Calculated properties

NbScSe₄ in P6̄m2; DFT-LDA; density of states within about 0.2 eV of the Fermi level: 1.026 states/eV per atom
AlBN₂ in P6̄m2; PBE+D3(BJ); hole mass (harmonic mean over directions): 1.659 m_e
InBN₂ in P6̄2m; DFT-LDA; electron effective mass: 0.24 m_e
TaK₂SbO₆ in P4/mmm, +2% uniaxial deformation along [110]; GGA-PBEsol; calculated band gap: 0.49 eV
NiIr₂Si₆ in P3̄m1; GGA-PBE; calculated band gap: 0.00 eV
ZnSiCl₆, nanosheet; r2SCAN meta-GGA; electron effective mass: 2.56 m_e
YSc2AlN4 in C2/m; PET-MAD-S 1.6 (machine-learned potential); bulk modulus: 183 GPa
GeBi₂SeTe₃ in R3m; rVV10 (remark: doubtful); density of states within about 0.2 eV of the Fermi level: 0.192 states/eV per atom
SnGe₅Se₆ in Pm; PET-MAD-S 1.6 (machine-learned potential); volume: 24.6 Å³/atom
L12 AgCu₃ in Pm3̄m, -1% biaxial strain parallel to (001); r2SCAN meta-GGA; density: 9.627 g/cm³; mean distance to the nearest neighbour: 2.611 Å; shortest distance from Cu to its first shell of neighbours: 2.611 Å; longest distance from Cu to its first shell of neighbours: 2.641 Å; strain normal to the (001) plane: 1.248 %
GaInMn₆N₂ in P4/mmm, (001)-plane biaxial strain: -4.5%, cell clamped out of plane; GGA-PBEsol; mean distance to the nearest neighbour: 1.972 Å; shortest distance from Mn to its first shell of neighbours: 1.804 Å; longest distance from Mn to its first shell of neighbours: 1.907 Å
RuCoNi2Si8 in Cmmm; GGA-PBE; longest distance from Si to its first shell of neighbours: 2.923 Å